First-principles data

Q: What does r2SCAN give for Rb4Au3Cd [Pmm2]?
A: The ωp is 2.57 eV, the root mean square (RMS) electron velocity on the Fermi surface is 5.84 ×10⁵ m/s, the interconnect figure of merit ρλ is 45.6 ×10⁻¹⁶ Ω m², the ωp,min is 1.06 eV, the Drude plasma energy (maximum over directions) is 3.35 eV and the ρ0λ along the best axis is 29.0 ×10⁻¹⁶ Ω m².

Q: What does r2SCAN give for Sr2Pt4ZnAl3 [P-4m2]?
A: The ωp is 4.83 eV, the root mean square (RMS) electron velocity on the Fermi surface is 6.77 ×10⁵ m/s, the interconnect figure of merit ρλ is 14.7 ×10⁻¹⁶ Ω m², the ωp,min is 3.56 eV, the Drude plasma energy (maximum over directions) is 5.35 eV and the ρ0λ along the best axis is 11.8 ×10⁻¹⁶ Ω m².

Q: What does r2SCAN give for ScMgCuAu [#216]?
A: The ωp is 5.98 eV, the root mean square (RMS) electron velocity on the Fermi surface is 6.77 ×10⁵ m/s and the interconnect figure of merit ρλ is 9.61 ×10⁻¹⁶ Ω m².

Task: estimate the r2SCAN result for V2AlN [#194].
Answer: ωp 2.59 eV, root mean square (RMS) electron velocity on the Fermi surface 2.50 ×10⁵ m/s, interconnect figure of merit ρλ 20.1 ×10⁻¹⁶ Ω m², ωp,min 1.57 eV, Drude plasma energy (maximum over directions) 2.97 eV and ρ0λ along the best axis 15.9 ×10⁻¹⁶ Ω m²

Task: estimate the r²SCAN+rVV10 result for SrAu2Sb2 [#129].
Answer: ωp 4.31 eV, root mean square (RMS) electron velocity on the Fermi surface 7.20 ×10⁵ m/s, interconnect figure of merit ρλ 20.8 ×10⁻¹⁶ Ω m², ωp,min 2.75 eV, Drude plasma energy (maximum over directions) 4.90 eV and ρ0λ along the best axis 16.4 ×10⁻¹⁶ Ω m²

Q: What does r2SCAN give for Ta3Nb2Pt [P4/mmm]?
A: The ωp is 5.59 eV, the root mean square (RMS) electron velocity on the Fermi surface is 5.24 ×10⁵ m/s, the interconnect figure of merit ρλ is 9.05 ×10⁻¹⁶ Ω m², the ωp,min is 4.39 eV, the Drude plasma energy (maximum over directions) is 6.10 eV and the ρ0λ along the best axis is 7.53 ×10⁻¹⁶ Ω m².

Q: What does r2SCAN give for V5Mo4Pd [P4/mmm]?
A: The ωp is 4.63 eV, the root mean square (RMS) electron velocity on the Fermi surface is 4.04 ×10⁵ m/s, the interconnect figure of merit ρλ is 10.6 ×10⁻¹⁶ Ω m², the ωp,min is 3.61 eV, the Drude plasma energy (maximum over directions) is 5.06 eV and the ρ0λ along the best axis is 8.81 ×10⁻¹⁶ Ω m².

Q: What does r2SCAN give for Zr4TiNi [#124]?
A: The ωp is 2.20 eV, the root mean square (RMS) electron velocity on the Fermi surface is 1.60 ×10⁵ m/s, the interconnect figure of merit ρλ is 18.6 ×10⁻¹⁶ Ω m², the ωp,min is 1.89 eV, the Drude plasma energy (maximum over directions) is 2.71 eV and the ρ0λ along the best axis is 13.6 ×10⁻¹⁶ Ω m².

Q: What does r2SCAN give for La8AuAl2 [#12]?
A: The ωp is 2.15 eV, the root mean square (RMS) electron velocity on the Fermi surface is 2.58 ×10⁵ m/s, the interconnect figure of merit ρλ is 29.1 ×10⁻¹⁶ Ω m², the ωp,min is 1.89 eV, the Drude plasma energy (maximum over directions) is 2.35 eV and the ρ0λ along the best axis is 25.3 ×10⁻¹⁶ Ω m².

Task: estimate the r2SCAN result for CaZn2GaSi [I-4m2].
Answer: ωp 5.51 eV, root mean square (RMS) electron velocity on the Fermi surface 10.2 ×10⁵ m/s, interconnect figure of merit ρλ 18.5 ×10⁻¹⁶ Ω m², ωp,min 2.12 eV, Drude plasma energy (maximum over directions) 6.58 eV and ρ0λ along the best axis 13.3 ×10⁻¹⁶ Ω m²

Task: estimate the r2SCAN result for Pd7SnSb2 [#139].
Answer: ωp 4.11 eV, root mean square (RMS) electron velocity on the Fermi surface 6.57 ×10⁵ m/s, interconnect figure of merit ρλ 20.8 ×10⁻¹⁶ Ω m², ωp,min 3.99 eV, Drude plasma energy (maximum over directions) 4.34 eV and ρ0λ along the best axis 19.4 ×10⁻¹⁶ Ω m²

Q: What does r2SCAN give for Sc3NiIr2 [Cmmm]?
A: The ωp is 4.88 eV, the root mean square (RMS) electron velocity on the Fermi surface is 5.96 ×10⁵ m/s, the interconnect figure of merit ρλ is 13.0 ×10⁻¹⁶ Ω m², the ωp,min is 3.47 eV, the Drude plasma energy (maximum over directions) is 5.54 eV and the ρ0λ along the best axis is 10.2 ×10⁻¹⁶ Ω m².